DFT results

Crystal & Symmetry & System & measured & Functional & Remark & Computed band gap [eV] \\
\hline
Zn4Cd6SeSTe8 & P1, No. 1 & +1% biaxial strain in the (001) plane & - & sX-LDA & - & 1.3 \\
Mn-Al-Sn compound MnAlSn & P4/nmm & uudd state & - & HSE06 hybrid DFT & - & 0.0 \\
C$_{6}$H$_{8}$O$_{5}$ & P2/c & at 3 GPa & - & RS-DDH & - & 5.0 \\
Pt4Ag3Sn & I4/mmm & -2.4% biaxial strain in the (110) plane & - & HSE06 hybrid DFT & - & 0.0 \\
hafnium titanium germanide HfTi$_{3}$Ge$_{4}$ & Pmmm & at the lattice parameters of HfTi$_{3}$Si$_{4}$ & - & DFT-LDA & - & 0.0 \\
Zn$_{4}$SSe$_{3}$ & Amm2 & - & - & HSE06 hybrid DFT & - & 2.5 \\
Mg-Au-Ga compound MgAu$_{2}$Ga & Fm$\bar{3}$m & - & - & HSE06 hybrid DFT & - & 0.0 \\
lead selenide Pb$_{2}$Se$_{3}$ & R$\bar{3}$c & - & - & r2SCAN+rVV10 & doubtful: the cell's symmetry or starting geometry may have kept it from a lower structure & 0.0 \\
V-Au compound VAu$_{4}$ & C2/m & sheared by +2.4% between the [010] and [100] axes & - & DFT (PBEsol) & - & 0.0 \\
AuBGeS$_{4}$ & I$\bar{4}$ & - & - & HSE06 hybrid DFT & - & 2.3 \\
ε-Fe$_{3}$C & - & -2.25% (0001) biaxial strain, out-of-plane dimension fixed & unstrained Fe3C (Pnma): band gap = 0 eV (a metal, no gap) & MS0 & - & 0.0 \\
Co-Cu compound CoCu$_{3}$ & I4/mmm & - & - & HISS & - & 0.0 \\
Ta-Mo compound TaMo$_{15}$ & Pm$\bar{3}$m & - & - & vdW-DF3-opt2 & - & 0.0 \\
cesium sodium cadmium antimonide CsNaCd$_{2}$Sb$_{2}$ & P$\bar{3}$m1 & ε_[1$\bar{1}$00] = -3%, uniaxial & - & HSE06 hybrid DFT & - & 0.5 \\
TiV$_{2}$Se$_{4}$Te$_{2}$ & P$\bar{6}$m2 & - & - & PBEsol+DMFT & - & 0.0 \\
SnCa$_{2}$Sr$_{4}$GeSe$_{8}$ & C2/m & sheared by +3.6% between the [001] and [010] axes & - & HSE06 hybrid DFT & - & 2.3 \\
barium vanadium chloride BaVCl$_{6}$ & R$\bar{3}$ & 120° spin spiral & - & DFT-LDA & - & 0.0 \\
platinum gallium arsenide Pt$_{5}$GaAs & P4/mmm & sheared by +1.5% between the [100] and [001] axes & - & r2SCAN-L & - & 0.0 \\
Ti5Si3 & P63/mcm & - & band gap = 0 eV (metallic, no gap) & AM05 & - & 0.0 \\
strontium uranium copper sulfide Sr$_{2}$UCu$_{2}$S$_{5}$ & C2/m & ε_[001] = +1%, uniaxial & - & HISS & - & 1.7 \\
C24H20Si & P-421c & -0.5% biaxial strain in the (110) plane & - & rVV10 & - & 3.8 \\
Ga$_{2}$AlIn$_{2}$P$_{4}$As & Cm & ε_[100] = +2.4%, uniaxial & - & GLLB-SC & - & 1.8 \\
Y5O7 & C2/m & +4.5% uniaxial strain along [010] & - & DFT-LDA & - & 0.0 \\
C5H8NO3PS & P21/c & - & - & HSE06+D3(BJ) & - & 3.6 \\